Computed values

Q: What does r²SCAN give for the B_Ga–Mn_Ga pair in GaN (charge -1, C1 symmetry, local vibrational mode: the 4th highest of 7, mainly a stretch of N-B, in a phonon gap)?
A: The share of the mode's kinetic energy (on an N 1.71 Å from the defect's B) is 0.34, the share of the mode's kinetic energy (on the defect's B) is 0.26, the share of the mode's kinetic energy (on an N 1.69 Å from the defect's B) is 0.17 and the angle of the motion from the c axis (for the defect's B) is 23 degrees.

Task: estimate the r²SCAN result for the Cl_C–P_Si pair in 4H-SiC (4H polytype, charge +1, Cs symmetry, local vibrational mode: the 2nd highest of 3, mostly of atoms other than the defect's P, in a phonon gap).
Answer: share of the mode's kinetic energy (on a C 1.81 Å from the defect's P, the higher in share of 2 such) 0.50, share of the mode's kinetic energy (on a C 1.81 Å from the defect's P, the lower in share of 2 such) 0.14, share of the mode's kinetic energy (on a Si 2.47 Å from the defect's P) 0.10, share of the mode's kinetic energy (on the defect's P) 0.04 and share of the mode's kinetic energy (on a Si 2.46 Å from the defect's P) 0.02

Task: estimate the r²SCAN result for the C_i–C_i pair in C (space group Fd-3m) (charge 0, C1 symmetry, local vibrational mode: the 5th highest of 5 found about its light atoms, mostly of atoms other than the defect's C and C) (remark: the defect has a further local mode, which wasn't calculated).
Answer: share of the mode's kinetic energy (on a C 1.37 Å from the defect's C) 0.22, share of the mode's kinetic energy (on a C 1.34 Å from the defect's C) 0.21, share of the mode's kinetic energy (on a nearby C, the highest in share of 3 such) 0.14, share of the mode's kinetic energy (on a C 1.28 Å from the defect's C) 0.13, share of the mode's kinetic energy (on a nearby C, the 2nd highest in share of 3 such) 0.08 and share of the mode's kinetic energy (on the defect's C with the shorter distance to its nearest C) 0.07

Q: What does r²SCAN give for the Si_Ge–Si_Ge pair in alpha-quartz GeO2 (charge 0, C1 symmetry, local vibrational mode: the 7th highest of 16, shared by the defect's Si and Si, in a phonon gap)?
A: The share of the mode's kinetic energy (on an O 1.63 Å from the defect's Si, the 2nd highest in share of 3 such) is 0.02, the share of the mode's kinetic energy (on an O 1.63 Å from the defect's Si, the 3rd highest in share of 3 such) is 0.02 and the angle of the motion from the c axis (for one of the defect's two Si) is 42 degrees.

Task: estimate the r²SCAN result for the N_P–O_P pair in GaP (charge 0, Cs symmetry, local vibrational mode: the 4th highest of 5).
Answer: share of the mode's kinetic energy (on the defect's O) 0.87, share of the mode's kinetic energy (on a Ga 1.99 Å from the defect's O) 0.03 and angle of the motion from a ⟨111⟩ direction (for the defect's O) 18 degrees

Task: estimate the r²SCAN result for the Al_Zr–C_O pair in HfZrO4 (space group Pc) (polar orthorhombic phase, Hf and Zr in alternate (001) planes, charge +3, at a 3-fold site of O, C1 symmetry, local vibrational mode: the 3rd highest of 3) (remark: may lie within the host's longitudinal optical band).
Answer: share of the mode's kinetic energy (on an O 1.31 Å from the defect's C) 0.37, share of the mode's kinetic energy (on an O 1.29 Å from the defect's C) 0.35, share of the mode's kinetic energy (on the defect's C) 0.17 and share of the mode's kinetic energy (on the defect's Al) 0.05

Q: What does r²SCAN give for the N_O–Si_Y pair in cubic Y2O3 (space group Ia-3) (charge 0, C1 symmetry, local vibrational mode: the 3rd highest of 4)?
A: The share of the mode's kinetic energy (on an O 1.72 Å from the defect's Si, the higher in share of 2 such) is 0.33, the share of the mode's kinetic energy (on the defect's Si) is 0.31, the share of the mode's kinetic energy (on an O 1.72 Å from the defect's Si, the lower in share of 2 such) is 0.10, the share of the mode's kinetic energy (on an O 1.73 Å from the defect's Si) is 0.04, the share of the mode's kinetic energy (on the defect's N) is 0.02 and the share of the mode's kinetic energy (on a nearby O) is 0.02.

Q: What does r²SCAN give for Be on Al's site next to interstitial H in zinc-blende AlAs (space group F-43m) (charge 0, C3v symmetry, local vibrational mode: the 4th highest of 5, 2-fold degenerate, in a phonon gap)?
A: The share of the mode's kinetic energy (on the defect's H) is 0.32, the share of the mode's kinetic energy (on a nearby Al, the highest in share of 5 such) is 0.11, the share of the mode's kinetic energy (on a nearby Al, the 2nd highest in share of 5 such) is 0.11, the share of the mode's kinetic energy (on a nearby Al, the 3rd highest in share of 5 such) is 0.11, the share of the mode's kinetic energy (on a nearby Al, the 4th highest in share of 5 such) is 0.04 and the share of the mode's kinetic energy (on a nearby Al, the 5th highest in share of 5 such) is 0.03.

Q: What does r²SCAN give for the B_Al–Ca_Al pair in AlN (charge 0, Cs symmetry, local vibrational mode: the 2nd highest of 2) (remark: may lie within the host's longitudinal optical band)?
A: The share of the mode's kinetic energy (on the defect's B) is 0.49, the share of the mode's kinetic energy (on an N 1.55 Å from the defect's B, the higher in share of 2 such) is 0.09, the share of the mode's kinetic energy (on an N 1.55 Å from the defect's B, the lower in share of 2 such) is 0.09, the share of the mode's kinetic energy (on an N 1.44 Å from the defect's B) is 0.06 and the angle of the motion from the c axis (for the defect's B) is 90 degrees.

Q: What does r²SCAN give for the Ga_As–Si_As pair in GaAs (charge -1, Cs symmetry, local vibrational mode: the 3rd highest of 3) (remark: the structure may be metastable in r2SCAN)?
A: The share of the mode's kinetic energy (on the defect's Si) is 0.75, the share of the mode's kinetic energy (on a Ga 2.43 Å from the defect's Si) is 0.12, the share of the mode's kinetic energy (on a Ga 2.41 Å from the defect's Si) is 0.10 and the angle of the motion from a ⟨110⟩ direction (for the defect's Si) is 6 degrees.

Q: What does r²SCAN give for the point defect Li_Zr in monoclinic ZrO2 (space group P2_1/c) (charge -1, C1 symmetry, local vibrational mode: the only one, mainly a stretch of O-O)?
A: The share of the mode's kinetic energy (on the defect's O) is 0.51 and the share of the mode's kinetic energy (on an O 1.48 Å from the defect's O) is 0.48.

Q: What does r²SCAN give for Cl on Se's site next to Mo on W's site in 2H-WSe2 (space group P63/mmc) (2H polytype, at the measured lattice, charge +1, Cs symmetry, local vibrational mode: the only one)?
A: The share of the mode's kinetic energy (on a Mo 2.47 Å from the defect's Cl) is 0.44 and the share of the mode's kinetic energy (on the defect's Cl) is 0.19.

Q: What does r²SCAN give for the Ga_Ti–H_i pair in rutile TiO2 (space group P4_2/mnm) (charge 0, C1 symmetry, local vibrational mode: the highest of 2, mainly a stretch of O-H) (remark: the perfect host has unstable modes in r2SCAN)?
A: The share of the mode's kinetic energy (on the defect's H) is 0.94, the share of the mode's kinetic energy (on an O 0.98 Å from the defect's H) is 0.06 and the angle of the motion from the c axis (for the defect's H) is 89 degrees.

Task: estimate the r²SCAN result for the C_S–Vac_S pair in molybdenite (MoS2) (space group P6_3/mmc) (2H polytype, at the measured lattice, charge -1, Cs but nearly C3v symmetry, local vibrational mode: the highest of 3).
Answer: share of the mode's kinetic energy (on the defect's C) 0.93, share of the mode's kinetic energy (on a Mo 1.96 Å from the defect's C, the higher in share of 2 such) 0.03, share of the mode's kinetic energy (on a Mo 1.96 Å from the defect's C, the lower in share of 2 such) 0.03 and angle of the motion from the c axis (for the defect's C) 90 degrees